crystal, space group, case, functional, theoretical band-gap energy [eV]
LuAgS₂, C2, -, PBE0, 2.96
Cu₂HgBrCl₂I, P1, "(001) biaxial strain, ε = +1.6%", DD-RSH-CAM, 2.84